Compound	Symmetry	Theory	Result
InAl2ScY2N6	#12	vdW-DF-C09	harmonic average of the effective mass of holes over crystal directions 0.366 m_0
SnGe4Se2Te3	#8	PET-OMat-S (machine-learned potential)	V/N 27.7 Å³ per atom